First-principles data

compound, space group, system, method, max. atomic spin moment m_s [Bohr magnetons]
ordered Mg0.25Zn0.75Cr2O4, Cm, -, r2SCAN, 2.860
As2NiO7Rb2, P21212, -, PBE+U, 1.810
MoO4Ta, P21/c, -, PBE, 2.362
MnSeTeZn, Pm, -, HSE06, 4.393
Fe2Mn5O12Sb, Cm, -, r2SCAN, 4.080
Mg2VO4, Fd-3m, spins alternating (001) planes, PBE+U, 1.122
CaNi4O8, R-3m, -, PBE, 1.332
Bi3Cr2MnO9, Cmc21, -, r2SCAN, 3.810